DFT results

Within DFT-LDA, a neutral vacant Rb site (VRb) (4-fold site) in ordered Rb₂Se₀.₅Te₀.₅ [R3̄m, rhombohedral] (cell size N_atoms = 24) is found to have a total spin moment per cell of 0.991 μB and a largest atomic spin magnetic moment of 0.105 μB.
A (0001)-oriented surface of TaPd₃ [P6₃/mmc, hexagonal] (11.5 Å thick film) was studied in EAM (force field), where its surface formation energy equals 1.34 J/m^2.
A neutral Ge-on-C antisite (GeC) (site 1 of 3) in Ge₈Si₅C₃ [Cm, monoclinic] (supercell size: 48 atoms, reference: pure elements) was studied in PET-MAD-S 1.6 (machine-learned potential), where its E_f equals -1.55 eV.
A neutral Ag-on-Se antisite (4-fold site) in Ba2Ag2Se3 [P-1] (28-atom cell) was studied in r2SCAN meta-GGA, where its total spin moment per cell equals 1 μB and its largest atomic spin magnetic moment equals 0.077 μB.
A neutral vacant F site (VF) in HgMnF₆ [R3̄, rhombohedral] (supercell size: 32 atoms, reference: pure elements) was studied in r2SCAN meta-GGA, where its E_f equals 3.02 eV.
Within r2SCAN+rVV10, a neutral Ni-on-Ga antisite in Zr2PdNiCu2Ga2 [P-4m2] (32-atom cell) is found to have a N(E) within ~0.4 eV of EF of 0.453 states/eV per atom.
Within SevenNet-0+D3(BJ) (machine-learned potential), a neutral Hf-on-Zr antisite (site 2 of 2) in Hf2Zr2TiS10 [Cm] (30-atom cell, from the pure elements) is found to have an E_f of -0.25 eV.
Sb on the Zn site (SbZn) (site 2 of 6) in MgZn₆Se₅Te₂ [R3m, rhombohedral] (on 1 of 18 sublattice sites) was studied in r2SCAN+rVV10, where its total spin moment per cell equals 1 μB and its largest atomic spin magnetic moment equals 0.353 μB.
Within DFT (PBEsol), the (100) surface of SrMnIrP2 [I-4m2] (5.9 Å film) is found to have a surface formation energy of 1.51 J/m^2.
A (112̄0)-oriented surface of PtAg₂Cu₄ [R3m, rhombohedral] (5.4 Å thick film) was studied in rev-vdW-DF2, where its N(E) within ~0.2 eV of EF equals 0.393 states/eV per atom.
Within DFT-LDA, a neutral vacant N site (VN) in KCdN₃O₆ [R3, rhombohedral] (supercell size: 33 atoms, reference: pure elements) (remark: doubtful: it includes the strain energy of another functional's geometry) is found to have an E_f of 2.05 eV.
Within HSE06 hybrid DFT, a (101̄1)-oriented surface of La₂CuAl₆Si₄ [R3̄m, rhombohedral] (3.6 Å thick film) is found to have a work function φ of 4.22 eV.
A (101)-oriented surface of Sc₅Au₄In [P4/mmm, tetragonal] (13.2 Å thick film) was studied in DFT (PBEsol), where its surface formation energy equals 1.54 J/m^2.
Si₂PN [P2/m, monoclinic] was studied in DFT (PBEsol), where its SiN–SiP mixing energy (Pnnm endmembers as reference) equals 232.3 meV per atom.
A neutral S-on-Se antisite (SSe) in SnPtS₃Se [Cm, monoclinic] (supercell size: 36 atoms, reference: pure elements) was studied in N12 (remark: doubtful: it includes the strain energy of another functional's geometry), where its E_f equals -0.07 eV.
Within OFR2, a neutral vacant Se site (VSe) (site 1 of 2) in ordered ScTe₀.₂₅Se₀.₇₅ [Pmmm, orthorhombic] (cell size N_atoms = 32) is found to have a N(E) within ~0.4 eV of EF of 0.701 states/eV per atom.
Within DFT (PBEsol), a (100)-oriented surface of Fe₇Ir [I4/mmm, tetragonal] (6.0 Å thick film) is found to have a N(E) within ~0.2 eV of EF of 1.165 states/eV per atom and a largest atomic spin magnetic moment of 2.741 μB.
Within r2SCAN meta-GGA, Fe5Co3NiPd [Cm] is found to have a mean bond length at the Ni site for 12-fold coordination of 2.605 Å and a mean bond length at the Pd site for 12-fold coordination of 2.637 Å.
Within r2SCAN meta-GGA, YSc2Ni3 [P4/mmm] is found to have a mean atomic volume of 16.7 Å³ per atom.
Within DFT (PBEsol), Mo₄CoGaSe₅S₃ [Cm, monoclinic] is found to have a heat of formation of -0.54 eV per atom.
Within HSEsol, the (110) surface of Ba2Sr8Mg [C2/m] (18.2 Å film) is found to have a N(E) within ~0.2 eV of EF of 1.135 states/eV per atom.
Within DFT (PBEsol), a (112̄0)-oriented surface of NiF₃ [R3̄, rhombohedral] (9.6 Å thick film) is found to have a surface formation energy of 0.73 J/m^2.
Within HSE06 hybrid DFT, Cu on the Ag site (CuAg) (next to 10 Ag and 2 Sn) in Ag₅Sn [R32, rhombohedral] (on 1 of 20 sublattice sites) is found to have a N(E) within ~0.4 eV of EF of 0.248 states/eV per atom.
Within r2SCAN0, Hg on the Ag site (HgAg) (3-fold site) in Ca₂RuAg₃O₆ [C2/m, monoclinic] (on 1 of 9 sublattice sites) (remark: not the ground state; doubtful: the k-mesh, or the interpolation on it, may be too coarse) is found to have a calculated largest energy gap near the Fermi level of 1.192 eV and a calculated E_LUMO − E_HOMO of 0.203 eV.